Relaxed structures from a DFT study of Hf on Mg's site in MgZn7Se8 (F-43m)

They can include metastable forms and reference structures, such as a clean host or a free molecule. Learned potentials proposed many of the starting structures, and made any amorphous part.

A periodic cell (HfMg7Se64Zn56), relaxed in r2SCAN with forces of up to 0.11 eV/Å left:
128
Lattice="-11.4043 0 11.4043 0 11.4043 11.4043 -11.4043 11.4043 0" pbc="T T T"
Mg -5.695 5.704 0.012
Zn -2.908 2.943 0.096
Zn -8.462 8.499 0.093
Zn -8.573 11.411 2.848
Zn -11.403 14.233 2.843
Zn -5.715 2.874 2.876
Zn -8.537 5.699 2.873
Zn -2.851 5.724 2.884
Zn -5.683 8.552 2.881
Zn -11.327 8.514 2.987
Zn -14.3 11.49 2.991
Se -4.274 4.285 4.291
Se -7.119 7.13 4.29
Se -9.933 9.996 4.336
Se -12.81 12.874 4.338
Zn -8.528 2.879 5.701
Zn -2.853 2.881 5.736
Mg -11.392 5.707 5.72
Zn -5.697 5.711 5.716
Zn -14.237 8.573 5.705
Zn -8.528 8.55 5.735
Mg -17.099 11.417 5.721
Zn -11.39 11.418 5.74
Se -7.118 4.286 7.147
Se -4.271 7.133 7.126
Se -12.82 9.988 7.147
Se -9.956 12.849 7.142
Se -9.93 7.158 7.182
Se -7.156 9.963 7.159
Se -15.649 12.881 7.182
Se -12.843 15.65 7.16
Zn -8.461 0.084 8.517
Zn -11.322 2.943 8.517
Zn -2.869 5.671 8.537
Zn -5.733 8.537 8.541
Zn -0.039 8.532 8.549
Zn -14.249 5.727 8.563
Zn -8.519 5.725 8.584
Zn -17.084 8.561 8.565
Zn -11.384 8.567 8.56
Zn -14.243 11.428 8.561
Zn -8.541 11.415 8.562
Zn -2.872 11.354 8.568
Zn -17.086 14.292 8.582
Zn -11.394 14.266 8.563
Se -4.383 9.997 9.945
Se -12.801 18.426 9.924
Se -9.955 4.302 10.01
Se -12.822 7.144 9.988
Se -7.137 7.152 9.982
Se -15.664 9.986 9.988
Se -9.931 9.956 9.955
Se -7.121 12.849 9.987
Se -18.503 12.852 10.01
Se -12.849 12.874 9.957
Se -15.654 15.669 9.979
Se -9.958 15.686 9.986
Zn -2.067 9.33 10.526
Hf -0.251 11.149 11.199
Zn -11.396 5.74 11.419
Zn -14.248 8.563 11.422
Zn -8.526 8.574 11.408
Zn -17.07 11.413 11.42
Mg -11.391 11.413 11.415
Zn -5.723 11.419 11.426
Zn -19.963 14.25 11.433
Zn -14.235 14.283 11.408
Zn -8.548 14.264 11.406
Zn -11.396 17.092 11.42
Mg -17.024 17.185 11.501
Se -9.96 7.145 12.841
Se -21.438 12.771 12.773
Se -15.662 12.848 12.841
Se -15.515 18.702 12.779
Se -12.813 4.306 12.859
Se -15.642 7.164 12.874
Se -18.502 9.994 12.86
Se -12.854 9.954 12.874
Se -7.113 9.981 12.856
Se -4.28 12.841 12.866
Se -9.934 12.875 12.87
Se -18.559 15.654 12.858
Se -12.829 15.699 12.853
Se -7.157 15.656 12.871
Se -9.972 18.533 12.861
Se -12.809 21.416 13.135
Zn -11.396 14.278 14.248
Zn -14.326 17.187 14.194
Zn -17.031 19.89 14.193
Zn -11.394 8.563 14.262
Zn -14.247 11.418 14.262
Zn -8.535 11.416 14.252
Zn -17.1 14.279 14.26
Zn -19.936 17.115 14.258
Se -18.569 12.87 15.63
Se -21.341 15.635 15.623
Se -12.844 7.166 15.66
Se -15.639 9.96 15.657
Se -9.959 9.992 15.678
Se -12.817 12.852 15.677
Se -7.155 12.87 15.664
Se -15.667 15.7 15.675
Se -9.938 15.655 15.66
Se -18.512 18.544 15.673
Se -12.865 18.547 15.677
Se -15.666 21.347 15.677
Zn -14.25 8.558 17.101
Zn -8.531 8.562 17.087
Mg -17.101 11.427 17.11
Zn -11.389 11.424 17.078
Zn -19.944 14.269 17.099
Zn -14.254 14.276 17.093
Mg -22.78 17.104 17.108
Zn -17.097 17.118 17.096
Se -12.81 9.996 18.495
Se -9.962 12.846 18.531
Se -18.52 15.69 18.532
Se -15.671 18.542 18.537
Se -15.619 12.878 18.566
Se -12.864 15.66 18.575
Se -21.323 18.587 18.555
Se -18.551 21.35 18.574
Zn -17.102 14.252 19.948
Zn -19.958 17.112 19.951
Se -12.887 12.999 21.333
Se -15.647 15.658 21.348
Se -21.209 21.321 21.324
Se -18.55 18.563 21.352

A periodic cell (HfMg7Se64Zn56, charge +1, atomic moments summing to 0.7 μB), relaxed in r2SCAN:
128
Lattice="-11.4043 0 11.4043 0 11.4043 11.4043 -11.4043 11.4043 0" pbc="T T T"
Zn -2.904 2.905 0.044
Mg -5.699 5.703 0.01
Zn -8.494 8.507 0.04
Zn -2.89 0.04 2.883
Zn -5.723 2.872 2.872
Zn -0.033 2.887 2.879
Zn -8.545 5.698 2.864
Zn -2.858 5.72 2.866
Zn -11.369 8.528 2.878
Zn -5.682 8.546 2.866
Zn -8.511 11.377 2.883
Se -4.275 4.281 4.279
Se -7.126 7.131 4.278
Se -9.979 9.986 4.276
Se -12.824 12.83 4.276
Mg -5.699 0.009 5.702
Zn -8.547 2.864 5.698
Zn -2.855 2.866 5.708
Mg -11.4 5.704 5.702
Zn -5.701 5.709 5.703
Zn -14.248 8.564 5.705
Zn -8.547 8.551 5.707
Zn -2.853 8.551 5.699
Zn -11.402 11.41 5.718
Mg -5.699 11.401 5.703
Zn -8.554 14.256 5.706
Se -7.126 4.28 7.127
Se -4.275 7.132 7.129
Se -12.827 9.981 7.13
Se -9.976 12.835 7.131
Se -9.948 7.165 7.157
Se -7.165 9.951 7.158
Se -15.639 12.864 7.155
Se -12.858 15.65 7.16
Zn -8.509 0.039 8.522
Zn -11.365 2.888 8.526
Zn -5.679 2.872 8.534
Zn -8.543 5.72 8.54
Zn -2.855 5.7 8.541
Zn -5.717 8.548 8.54
Zn -0.03 8.528 8.527
Zn -2.886 11.377 8.524
Zn -14.25 5.716 8.556
Zn -17.088 8.56 8.554
Zn -11.398 8.56 8.554
Zn -14.249 11.414 8.554
Zn -8.556 11.406 8.555
Zn -11.407 14.259 8.556
Zn -5.714 14.261 8.557
Zn -8.553 17.105 8.558
Se -7.161 7.163 9.947
Se -9.943 9.948 9.945
Se -12.859 12.865 9.947
Se -15.639 15.653 9.944
Se -9.973 4.29 9.977
Se -12.827 7.134 9.977
Se -15.67 9.981 9.977
Se -4.294 9.98 9.975
Se -18.506 12.841 9.97
Se -7.133 12.835 9.978
Se -9.976 15.682 9.978
Se -12.827 18.529 9.978
Zn -8.491 2.91 11.364
Zn -11.402 5.725 11.405
Mg -5.697 5.706 11.393
Zn -2.9 8.514 11.368
Zn -14.25 8.559 11.408
Zn -8.554 8.56 11.4
Hf -22.798 11.409 11.404
Zn -17.083 11.411 11.403
Mg -11.402 11.405 11.405
Zn -5.723 11.412 11.408
Zn -14.249 14.259 11.399
Zn -8.557 14.259 11.409
Zn -11.402 17.096 11.405
Se -12.828 4.291 12.834
Se -9.976 7.135 12.832
Se -18.508 9.978 12.837
Se -7.133 9.981 12.832
Se -15.67 12.834 12.831
Se -4.298 12.841 12.841
Se -12.828 15.681 12.831
Se -9.975 18.527 12.833
Se -15.642 7.163 12.862
Se -12.861 9.947 12.865
Se -21.305 12.893 12.854
Se -9.946 12.865 12.863
Se -18.549 15.662 12.872
Se -7.166 15.653 12.864
Se -15.657 18.562 12.869
Se -12.901 21.334 12.854
Zn -14.251 17.106 14.25
Zn -8.552 5.718 14.251
Zn -11.407 8.56 14.255
Zn -5.714 8.561 14.254
Zn -14.25 11.405 14.253
Zn -8.556 11.414 14.254
Zn -17.088 14.261 14.252
Zn -11.399 14.258 14.252
Se -18.557 12.871 15.646
Se -21.343 15.647 15.639
Se -9.947 15.648 15.65
Se -12.861 18.573 15.641
Se -15.648 21.35 15.647
Se -12.856 7.165 15.653
Se -15.639 9.951 15.652
Se -9.977 9.981 15.679
Se -12.828 12.834 15.679
Se -7.165 12.863 15.655
Se -15.672 15.684 15.684
Se -18.534 18.537 15.685
Mg -11.403 5.704 17.107
Zn -8.554 8.565 17.103
Zn -11.402 11.411 17.091
Zn -14.25 14.255 17.103
Zn -17.104 17.112 17.106
Se -12.823 9.985 18.534
Se -9.979 12.829 18.534
Se -18.534 15.684 18.53
Se -15.672 18.536 18.528
Se -15.649 12.87 18.569
Se -12.862 15.645 18.573
Se -21.345 18.574 18.571
Se -18.558 21.35 18.567
Se -15.654 15.659 21.343
Se -18.548 18.56 21.343
Se -12.897 12.89 21.362
Se -21.301 21.329 21.361

A periodic cell (HfMg3Se32Zn28, charge +2), relaxed in HSE06:
64
Lattice="0 11.4043 0 -11.4043 0 0 0 0 11.4043" pbc="T T T"
Zn -2.927 2.904 0.066
Zn -8.501 8.479 0.066
Se -4.3 1.417 1.418
Se -7.163 4.242 1.447
Se -1.436 4.282 1.419
Se -9.988 7.105 1.418
Se -7.123 9.97 1.419
Se -1.444 9.961 1.434
Se -9.948 1.458 1.464
Se -4.246 7.159 1.457
Zn -2.918 0.063 2.902
Zn -5.715 2.854 2.853
Zn -0.082 2.905 2.91
Zn -8.551 5.69 2.853
Zn -2.87 5.696 2.858
Zn -11.342 8.487 2.901
Zn -5.71 8.535 2.858
Zn -8.501 11.323 2.911
Se -7.169 1.454 4.235
Se -9.952 4.237 4.235
Se -1.468 7.16 4.232
Se -4.246 9.938 4.232
Se -1.435 1.417 4.284
Se -4.284 4.269 4.271
Se -7.137 7.121 4.271
Se -9.989 9.971 4.284
Zn -8.556 2.849 5.695
Zn -2.867 2.855 5.702
Zn -5.714 5.692 5.697
Mg -0.005 5.704 5.69
Zn -8.55 8.538 5.702
Zn -2.872 8.533 5.695
Mg -5.701 11.401 5.69
Zn -0.012 11.393 5.699
Se -9.987 1.418 7.108
Se -7.137 4.269 7.12
Se -4.286 7.12 7.12
Se -1.436 9.97 7.109
Se -4.25 1.456 7.156
Se -1.462 4.243 7.15
Se -9.95 7.156 7.156
Se -7.163 9.943 7.15
Zn -8.502 0.056 8.485
Zn -11.35 2.903 8.485
Zn -5.712 2.852 8.539
Zn -8.554 5.693 8.539
Zn -2.87 5.692 8.537
Zn -5.714 8.536 8.537
Zn -0.081 8.48 8.488
Zn -2.926 11.324 8.488
Se -1.476 1.455 9.937
Se -4.25 4.237 9.936
Se -7.169 7.155 9.936
Se -9.95 9.929 9.937
Se -7.125 1.418 9.97
Se -9.987 4.281 9.97
Se -1.436 7.108 9.975
Se -4.297 9.97 9.975
Zn -8.5 2.905 11.333
Zn -2.914 8.492 11.337
Hf -11.392 0.014 11.383
Mg -5.701 5.704 11.394
Zn -0.011 5.691 11.399
Zn -5.715 11.395 11.399

A periodic cell (HfMg3Se32Zn28), relaxed in HSE06 with forces of up to 0.23 eV/Å left:
64
Lattice="0 11.4043 0 -11.4043 0 0 0 0 11.4043" pbc="T T T"
Zn -8.581 2.824 0.02
Zn -0.031 5.672 0.028
Zn -5.733 11.373 0.027
Zn -2.947 2.924 0.096
Mg -5.637 5.768 0.101
Zn -8.481 8.458 0.096
Se -4.109 7.296 1.333
Se -10.051 1.354 1.369
Se -7.17 4.237 1.439
Se -4.307 1.406 1.456
Se -1.456 4.282 1.469
Se -9.999 7.099 1.456
Se -7.123 9.948 1.469
Se -1.398 10.008 1.74
Zn -0.037 2.807 2.83
Zn -2.968 5.78 2.797
Zn -5.625 8.435 2.798
Zn -8.598 11.368 2.83
Zn -5.743 2.856 2.867
Zn -8.551 5.662 2.868
Zn -2.926 0.057 2.99
Zn -11.349 8.482 2.989
Se -7.205 1.434 4.224
Se -9.972 4.2 4.225
Se -1.433 1.455 4.331
Se -4.297 4.278 4.263
Se -7.129 7.107 4.264
Se -1.487 7.11 4.274
Se -4.296 9.918 4.274
Se -9.951 9.972 4.331
Mg -5.73 0.004 5.699
Zn -8.573 2.833 5.695
Zn -2.882 2.879 5.705
Mg -11.4 5.677 5.7
Zn -5.732 5.673 5.7
Zn -8.528 8.522 5.706
Zn -2.877 8.528 5.705
Zn -0.025 11.381 5.708
Se -9.993 1.412 7.135
Se -4.264 1.468 7.147
Se -7.155 4.252 7.129
Se -9.939 7.143 7.149
Se -4.307 7.098 7.127
Se -1.445 9.961 7.118
Se -1.466 4.237 7.152
Se -7.169 9.938 7.152
Zn -8.487 0.051 8.516
Zn -11.355 2.918 8.517
Zn -2.905 5.646 8.546
Zn -5.759 8.5 8.546
Zn -2.923 11.351 8.547
Zn -5.727 2.837 8.56
Zn -8.57 5.679 8.56
Zn -0.056 8.486 8.551
Se -1.531 1.578 9.912
Se -1.424 6.989 9.922
Se -9.826 9.876 9.913
Se -4.414 9.981 9.921
Se -7.133 1.428 10.006
Se -4.307 4.239 9.972
Se -9.977 4.271 10.006
Se -7.167 7.098 9.972
Zn -2.129 9.275 10.562
Hf -0.259 11.147 11.186

A periodic cell (HfMg3Se32Zn28, charge -1, net moment 1 μB), relaxed in HSE06 with forces of up to 0.18 eV/Å left:
64
Lattice="0 11.4043 0 -11.4043 0 0 0 0 11.4043" pbc="T T T"
Zn -2.93 2.98 0.049
Zn -2.961 8.447 0.024
Zn -8.406 8.457 0.071
Se -10.027 1.392 1.362
Se -4.286 1.439 1.406
Se -7.199 4.211 1.442
Se -1.419 4.311 1.439
Se -9.968 7.115 1.415
Se -1.507 9.888 1.432
Se -7.094 9.993 1.445
Se -4.327 7.082 1.513
Zn -2.856 0.013 2.842
Zn -5.731 2.837 2.849
Zn -0.022 2.827 2.822
Zn -8.588 11.39 2.816
Zn -8.569 5.675 2.858
Zn -2.871 5.664 2.879
Zn -11.393 8.55 2.853
Zn -5.741 8.539 2.884
Se -7.184 1.429 4.222
Se -1.449 1.446 4.248
Se -9.981 4.229 4.232
Se -1.447 7.124 4.195
Se -4.277 9.963 4.196
Se -4.299 4.24 4.279
Se -7.173 7.118 4.284
Se -9.967 9.969 4.254
Zn -2.882 8.521 5.596
Zn -0.039 11.38 5.649
Mg -5.624 0.074 5.719
Zn -8.566 2.842 5.675
Zn -5.734 5.679 5.682
Mg -11.341 5.786 5.726
Zn -2.936 2.78 5.756
Zn -8.631 8.492 5.76
Se -1.488 9.947 6.917
Se -9.997 1.41 7.098
Se -7.155 4.268 7.103
Se -1.461 4.281 7.067
Se -4.288 7.116 7.068
Se -7.126 9.95 7.072
Se -4.154 1.362 7.256
Se -10.06 7.273 7.264
Zn -5.651 2.814 8.434
Zn -8.601 5.771 8.443
Zn -8.447 0.05 8.455
Zn -11.357 2.966 8.451
Zn -2.852 5.696 8.502
Zn -5.709 8.548 8.498
Zn -0.461 9.128 9.063
Zn -2.205 10.827 9.199
Se -7.102 1.464 9.943
Se -1.482 1.734 9.937
Se -9.946 4.314 9.94
Se -4.286 4.272 9.895
Se -7.125 7.114 9.899
Se -9.651 9.889 9.94
Se -1.48 7.071 9.998
Se -4.351 9.919 10.005
Hf -0.123 11.267 11.086
Zn -5.714 0.009 11.373
Zn -8.589 2.825 11.365
Zn -11.403 5.696 11.372
Mg -5.735 5.66 11.391

A periodic cell (HfMg3Se32Zn28, charge +1, net moment 1 μB), relaxed in HSE06 with forces of up to 0.12 eV/Å left:
64
Lattice="0 11.4043 0 -11.4043 0 0 0 0 11.4043" pbc="T T T"
Zn -2.911 2.889 0.023
Zn -8.515 8.49 0.025
Se -4.293 1.419 1.417
Se -1.44 4.279 1.419
Se -9.982 7.107 1.419
Se -7.128 9.968 1.417
Se -9.914 1.512 1.465
Se -7.148 4.258 1.455
Se -4.253 7.152 1.462
Se -1.481 9.896 1.454
Zn -5.713 2.847 2.85
Zn -2.891 0.028 2.868
Zn -0.044 2.887 2.883
Zn -8.555 5.692 2.854
Zn -2.866 5.694 2.858
Zn -11.376 8.501 2.878
Zn -5.711 8.541 2.856
Zn -8.528 11.357 2.874
Se -7.169 1.45 4.237
Se -9.952 4.244 4.246
Se -1.469 7.153 4.243
Se -4.245 9.941 4.236
Se -1.431 1.415 4.267
Se -4.282 4.267 4.273
Se -7.135 7.124 4.273
Se -9.99 9.973 4.268
Zn -8.568 2.837 5.699
Zn -2.859 2.846 5.696
Zn -5.715 5.689 5.695
Mg -0.005 5.705 5.692
Zn -8.558 8.546 5.697
Zn -2.863 8.542 5.699
Mg -5.701 11.4 5.693
Zn -0.015 11.391 5.695
Se -9.992 1.412 7.121
Se -7.137 4.263 7.117
Se -1.465 4.251 7.139
Se -4.285 7.122 7.112
Se -9.949 7.151 7.146
Se -7.164 9.947 7.148
Se -1.431 9.975 7.123
Se -4.244 1.45 7.154
Zn -8.532 0.021 8.52
Zn -5.712 2.847 8.539
Zn -11.382 2.89 8.503
Zn -8.555 5.691 8.536
Zn -2.868 5.695 8.533
Zn -5.712 8.54 8.534
Zn -0.043 8.502 8.513
Zn -2.89 11.36 8.524
Se -1.49 1.504 9.923
Se -4.263 4.252 9.929
Se -7.153 7.14 9.929
Se -9.93 9.883 9.93
Se -7.128 1.419 9.968
Se -9.984 4.281 9.966
Se -1.438 7.107 9.967
Se -4.294 9.969 9.969
Hf -11.4 0.009 11.397
Zn -8.505 2.901 11.362
Mg -5.697 5.707 11.397
Zn -0.013 5.692 11.398
Zn -2.9 8.502 11.362
Zn -5.713 11.393 11.397

A periodic cell (HfMg3Se32Zn28, charge -2, net moment 2 μB), relaxed in HSE06:
64
Lattice="0 11.4043 0 -11.4043 0 0 0 0 11.4043" pbc="T T T"
Zn -2.89 2.959 0.006
Zn -8.431 8.502 0.016
Se -10.045 1.363 1.348
Se -4.269 1.441 1.399
Se -7.2 4.209 1.44
Se -1.417 4.296 1.445
Se -9.966 7.138 1.399
Se -7.109 9.992 1.448
Se -4.311 7.097 1.487
Se -1.525 9.878 1.49
Zn -5.721 2.833 2.834
Zn -0.008 2.807 2.81
Zn -8.576 5.688 2.837
Zn -8.602 11.402 2.81
Zn -2.855 0.004 2.858
Zn -2.869 5.672 2.861
Zn -5.734 8.539 2.865
Zn -11.403 8.551 2.861
Se -7.182 1.439 4.215
Se -9.971 4.227 4.216
Se -1.453 7.115 4.204
Se -4.287 9.952 4.205
Se -1.438 1.441 4.259
Se -4.298 4.246 4.265
Se -7.169 7.116 4.269
Se -9.971 9.975 4.26
Zn -2.857 8.543 5.613
Mg -5.63 0.077 5.704
Zn -8.571 2.838 5.677
Zn -2.927 2.785 5.747
Zn -5.73 5.683 5.675
Mg -11.334 5.774 5.71
Zn -8.63 8.494 5.75
Zn -0.049 11.366 5.69
Se -7.119 9.948 7.048
Se -1.48 9.935 6.972
Se -9.988 1.42 7.106
Se -7.151 4.267 7.094
Se -1.461 4.283 7.051
Se -4.286 7.117 7.066
Se -4.171 1.378 7.235
Se -10.042 7.247 7.241
Zn -5.649 2.823 8.442
Zn -8.596 5.761 8.447
Zn -8.429 0.047 8.468
Zn -11.373 2.966 8.476
Zn -2.857 5.678 8.495
Zn -5.727 8.543 8.489
Zn -0.48 9.158 9.211
Zn -2.226 10.851 9.284
Se -1.489 1.745 9.887
Se -4.294 4.276 9.899
Se -7.125 7.103 9.899
Se -9.627 9.915 9.886
Se -7.091 1.481 9.953
Se -9.935 4.314 9.952
Se -1.486 7.029 9.998
Se -4.389 9.914 10.003
Hf -0.162 11.218 11.099
Zn -5.721 0.011 11.386
Zn -8.602 2.809 11.375
Zn -11.401 5.686 11.384
Mg -5.733 5.664 11.395
Zn -2.913 8.491 11.4

A periodic cell (HfMg3Se32Zn28, charge +2), relaxed in DD-RSH-CAM:
64
Lattice="0 11.4043 0 -11.4043 0 0 0 0 11.4043" pbc="T T T"
Zn -2.929 2.906 0.063
Zn -8.499 8.476 0.063
Se -4.299 1.416 1.418
Se -7.154 4.251 1.442
Se -1.435 4.28 1.418
Se -9.99 7.107 1.418
Se -7.126 9.97 1.419
Se -1.443 9.963 1.433
Se -9.95 1.456 1.462
Se -4.255 7.15 1.452
Zn -2.919 0.058 2.903
Zn -5.714 2.854 2.852
Zn -0.079 2.907 2.913
Zn -8.552 5.691 2.851
Zn -2.869 5.695 2.857
Zn -11.347 8.486 2.903
Zn -5.71 8.536 2.857
Zn -8.499 11.327 2.913
Se -7.16 1.449 4.244
Se -9.956 4.245 4.244
Se -1.464 7.151 4.24
Se -4.254 9.942 4.24
Se -1.434 1.415 4.283
Se -4.284 4.268 4.27
Se -7.137 7.122 4.27
Se -9.99 9.972 4.283
Zn -8.557 2.849 5.695
Zn -2.866 2.855 5.701
Zn -5.713 5.692 5.697
Mg -0.004 5.705 5.689
Zn -8.551 8.54 5.701
Zn -2.871 8.534 5.695
Mg -5.7 11.401 5.689
Zn -0.012 11.393 5.699
Se -9.989 1.416 7.11
Se -4.258 1.452 7.147
Se -7.138 4.267 7.122
Se -1.457 4.252 7.141
Se -9.954 7.147 7.147
Se -4.286 7.12 7.12
Se -7.153 9.948 7.141
Se -1.435 9.971 7.112
Zn -8.5 0.052 8.482
Zn -11.353 2.906 8.482
Zn -5.712 2.852 8.54
Zn -8.554 5.693 8.54
Zn -2.869 5.693 8.537
Zn -5.713 8.537 8.537
Zn -0.077 8.478 8.486
Zn -2.928 11.328 8.486
Se -1.475 1.452 9.939
Se -4.259 4.245 9.941
Se -7.161 7.146 9.941
Se -9.952 9.931 9.939
Se -7.127 1.417 9.972
Se -9.989 4.278 9.972
Se -1.435 7.109 9.977
Se -4.296 9.97 9.977
Zn -8.497 2.908 11.336
Zn -2.915 8.491 11.342
Hf -11.392 0.013 11.385
Mg -5.701 5.705 11.394
Zn -0.011 5.691 11.399
Zn -5.714 11.395 11.399

A periodic cell (HfMg3Se32Zn28), relaxed in DD-RSH-CAM with forces of up to 0.14 eV/Å left:
64
Lattice="0 11.4043 0 -11.4043 0 0 0 0 11.4043" pbc="T T T"
Zn -8.579 2.826 0.028
Zn -0.032 5.669 0.033
Zn -5.736 11.373 0.032
Zn -2.941 2.925 0.091
Mg -5.628 5.777 0.098
Zn -8.481 8.464 0.092
Se -4.092 7.313 1.301
Se -10.066 1.338 1.357
Se -7.156 4.25 1.434
Se -4.302 1.404 1.452
Se -1.454 4.276 1.475
Se -10.002 7.104 1.452
Se -7.128 9.951 1.475
Se -1.396 10.01 1.72
Zn -0.032 2.804 2.834
Zn -2.963 5.79 2.785
Zn -5.615 8.441 2.785
Zn -8.601 11.373 2.834
Zn -5.74 2.853 2.863
Zn -8.554 5.666 2.863
Zn -2.923 0.052 2.985
Zn -11.354 8.484 2.985
Se -7.197 1.429 4.231
Se -9.977 4.208 4.231
Se -1.432 1.45 4.329
Se -4.294 4.284 4.253
Se -7.122 7.111 4.253
Se -1.484 7.105 4.277
Se -4.3 9.921 4.277
Se -9.955 9.974 4.329
Mg -5.726 0.003 5.698
Zn -8.574 2.831 5.697
Zn -2.883 2.877 5.702
Mg -11.402 5.681 5.698
Zn -5.731 5.674 5.695
Zn -8.529 8.522 5.702
Zn -2.874 8.531 5.704
Zn -0.026 11.379 5.71
Se -9.996 1.409 7.142
Se -4.266 1.456 7.145
Se -1.463 4.245 7.141
Se -7.155 4.251 7.129
Se -9.951 7.141 7.146
Se -4.307 7.098 7.126
Se -7.16 9.941 7.142
Se -1.448 9.958 7.122
Zn -8.483 0.047 8.517
Zn -11.359 2.922 8.518
Zn -2.909 5.643 8.546
Zn -5.762 8.496 8.546
Zn -5.727 2.834 8.561
Zn -8.573 5.679 8.561
Zn -0.06 8.495 8.567
Zn -2.913 11.347 8.563
Se -1.519 1.573 9.924
Se -1.427 6.983 9.93
Se -9.831 9.888 9.925
Se -4.421 9.978 9.93
Se -7.137 1.428 10.012
Se -4.316 4.242 9.978
Se -9.978 4.267 10.012
Se -7.163 7.089 9.978
Zn -2.158 9.246 10.604
Hf -0.261 11.145 11.17

A periodic cell (HfMg3Se32Zn28, charge -1, net moment 1 μB), relaxed in DD-RSH-CAM with forces of up to 0.11 eV/Å left:
64
Lattice="0 11.4043 0 -11.4043 0 0 0 0 11.4043" pbc="T T T"
Zn -2.948 8.459 0.014
Zn -2.932 2.985 0.053
Zn -8.402 8.459 0.071
Se -10.033 1.386 1.353
Se -4.282 1.436 1.407
Se -7.189 4.22 1.439
Se -1.412 4.309 1.44
Se -9.97 7.121 1.414
Se -1.493 9.902 1.422
Se -7.097 10 1.447
Se -4.33 7.079 1.503
Zn -2.85 0.007 2.844
Zn -5.73 2.834 2.849
Zn -0.012 2.83 2.823
Zn -8.586 11.4 2.818
Zn -8.572 5.676 2.856
Zn -2.872 5.66 2.878
Zn -5.745 8.538 2.883
Zn -11.399 8.555 2.853
Se -7.172 1.424 4.238
Se -1.443 1.447 4.245
Se -9.986 4.24 4.247
Se -1.442 7.116 4.198
Se -9.968 9.974 4.25
Se -4.286 9.968 4.198
Se -4.296 4.229 4.286
Se -7.183 7.119 4.291
Zn -2.892 8.512 5.589
Zn -0.034 11.387 5.649
Mg -5.615 0.073 5.723
Zn -8.568 2.838 5.679
Zn -5.736 5.675 5.681
Mg -11.344 5.792 5.728
Zn -2.928 2.765 5.766
Zn -8.644 8.496 5.767
Se -1.491 9.944 6.904
Se -10 1.406 7.109
Se -7.159 4.264 7.109
Se -1.454 4.282 7.056
Se -4.291 7.113 7.071
Se -7.122 9.957 7.058
Se -4.141 1.331 7.275
Se -10.088 7.281 7.278
Zn -5.644 2.806 8.44
Zn -8.609 5.774 8.45
Zn -8.447 0.044 8.461
Zn -11.363 2.963 8.457
Zn -2.85 5.69 8.497
Zn -5.714 8.552 8.493
Zn -0.442 9.108 9.031
Zn -2.233 10.853 9.149
Se -7.105 1.466 9.946
Se -9.946 4.309 9.945
Se -4.294 4.277 9.9
Se -7.119 7.105 9.903
Se -1.478 1.731 9.952
Se -1.481 7.064 9.993
Se -9.655 9.902 9.959
Se -4.357 9.921 10
Hf -0.119 11.272 11.069
Zn -5.714 0.013 11.372
Zn -8.585 2.828 11.369
Zn -11.4 5.697 11.372
Mg -5.733 5.661 11.388

A periodic cell (HfMg3Se32Zn28, charge -2, net moment 2 μB), relaxed in DD-RSH-CAM:
64
Lattice="0 11.4043 0 -11.4043 0 0 0 0 11.4043" pbc="T T T"
Zn -2.893 2.964 0.005
Zn -8.425 8.499 0.016
Se -10.043 1.364 1.349
Se -4.267 1.44 1.399
Se -7.192 4.218 1.437
Se -1.414 4.295 1.447
Se -9.967 7.14 1.399
Se -4.313 7.095 1.476
Se -1.523 9.881 1.496
Se -7.11 9.995 1.451
Zn -8.598 0.005 2.813
Zn -5.721 2.831 2.835
Zn -0.001 2.81 2.812
Zn -8.578 5.688 2.838
Zn -2.855 0.003 2.861
Zn -2.871 5.672 2.86
Zn -5.734 8.537 2.864
Zn -11.403 8.552 2.864
Se -7.17 1.432 4.229
Se -9.978 4.239 4.23
Se -1.446 7.105 4.209
Se -4.297 9.959 4.211
Se -1.436 1.444 4.258
Se -4.296 4.239 4.27
Se -7.176 7.118 4.274
Se -9.97 9.978 4.26
Zn -2.864 8.537 5.607
Mg -5.624 0.076 5.709
Zn -8.572 2.837 5.678
Zn -5.732 5.681 5.674
Mg -11.335 5.78 5.715
Zn -0.046 11.37 5.689
Zn -2.926 2.774 5.755
Zn -8.641 8.496 5.757
Se -1.455 4.288 7.037
Se -1.484 9.934 6.962
Se -7.114 9.954 7.034
Se -9.989 1.417 7.111
Se -7.153 4.265 7.098
Se -4.288 7.115 7.065
Se -4.162 1.349 7.248
Se -10.069 7.255 7.252
Zn -5.642 2.817 8.442
Zn -8.602 5.768 8.448
Zn -8.426 0.044 8.466
Zn -11.376 2.968 8.473
Zn -2.856 5.673 8.491
Zn -5.732 8.544 8.485
Zn -0.466 9.142 9.183
Zn -2.239 10.865 9.252
Se -1.489 1.746 9.891
Se -4.304 4.283 9.903
Se -7.117 7.092 9.903
Se -9.624 9.914 9.889
Se -7.094 1.484 9.953
Se -9.933 4.311 9.952
Se -1.483 7.019 9.992
Se -4.398 9.916 9.998
Hf -0.156 11.224 11.104
Zn -5.724 0.014 11.385
Zn -8.601 2.811 11.379
Zn -11.398 5.684 11.384
Mg -5.732 5.664 11.396
Zn -2.901 8.502 11.389
